DFT results

With r2SCAN+rVV10, we obtain for a rearranged form of bare β-Si3N4(0001), after replacing 2 N by 3 O at 2.7 places per nm² (1.50 nm² cell) (remark: a rebuilt layer, which a real surface needn't reach) a mean Bader charge (added O bonded to 2 Si) of -1.67 e and a mean O-Si bond length (added O bonded to 2 Si) of 1.649 Å.